Computed values

Compound & System & Functional & Remark & Relative stability of substitutional Cl (energy above the lowest-energy Cl state there) [eV] & Cl interstitial(cy) energy relative to the Cl ground-state configuration there [eV] \\
\hline
Cl diffusion along the coincidence interface of Mo(110) with Ti-terminated TiN(111) & surface cell ratio 14:13, misorientation 0.8°, ε1 = 0.2% and ε2 = -2.7% in TiN & DFT-PBEsol & the same calculation in r2SCAN missed its lab check; an idealized interface & 0.00 & 0.33 \\